DFT results

At the r2SCAN+rVV10 level, YGe(111) (Cmcm)/Ga2AsP(100) (P-4m2) [zincblende (110)] shows a minimum distance across the interface d_min of 2.47 Å and an interfacial dipole energy of -1.08 eV. At the r2SCAN+rVV10 level, RuO2(101) (P42/mnm)/La2O3(0001) (P-3m1) shows a minimum distance across the interface d_min of 1.99 Å and an interfacial dipole energy of 1.22 eV. At the r2SCAN+rVV10 level, R-3m NaHoS2(10-14) on Fd-3m ZnAl2O4(100) shows a minimum distance across the interface d_min of 2.10 Å and an interfacial dipole energy of -2.10 eV. According to r2SCAN+rVV10, ZrRu(111) (Pm-3m)/Sb2TeSe2(0001) (R3m) has a minimum distance across the interface d_min of 2.70 Å. At the r2SCAN+rVV10 level, LaRh2(100) (Fd-3m)/MgTe(11-20) (P63mc) shows a minimum distance across the interface d_min of 2.57 Å and an interfacial dipole energy of -0.724 eV. According to r2SCAN+rVV10, Sb(0001) (R-3m)/Sb2Te2Se(0001) (R-3m) has a minimum distance across the interface d_min of 3.73 Å and an interfacial dipole energy of -0.128 eV. According to r2SCAN+rVV10, P-3m1 SiTe2(0001) on C2/m In2Ge2O7(010) has a minimum distance across the interface d_min of 2.88 Å and an interfacial dipole energy of -0.791 eV. At the r2SCAN+rVV10 level, P-3m1 Ag2F(10-10) on P31c Si3N4(10-10) shows a minimum distance across the interface d_min of 1.61 Å and an interfacial dipole energy of -0.0793 eV.